Simulation summary

Within r²SCAN, the perfect dislocation of 60° character in SiC (space group F-43m, #216) (Burgers vector 1/2⟨110⟩, line along ⟨110⟩, glide plane (111), core structure: Si core: glide set, with a 5/7 ring and its core atoms paired along the line; C core: glide set, with a 5/7 ring and a single period, dipole array with cores 15 Å apart) (remark: not checked against measurements) is found to have a shortest Si-C bond (at the C core) of 1.81 Å, a longest Si-C bond (at the C core) of 2.04 Å and a C-C bond length (at the C core) of 1.48 Å.